Formula	Space group	Case	Functional	Remark	²⁹Si isotropic hyperfine coupling constant [MHz]	Axial spin-dipolar term b of the ²⁹Si A-tensor (A∥ = a_iso + 2b) [MHz]
diamond cubic Si	#227	B at a substitutional site next to a Co interstitial, charge 0, spin 1, about C3v symmetry, nucleus: Si with 4 Si at 2.36 to 2.41 Å and 1 Co at 2.44 Å, 2.44 Å from the atom with the most spin, mean of 3 alike	DD-PBE0 on HSE06 geometries	the isotropic part lacks core polarization	-6.11	1.59
4H-CSi	-	F interstitial next to a F interstitial, 4H polytype, charge -1, spin 1/2, about Cs symmetry, nucleus: Si with 4 C at 1.85 to 1.89 Å, 4.36 Å from the atom with the most spin, mean of 2 alike	HSE	this charge is never the stable one; the isotropic part lacks core polarization	-17.6	-2.16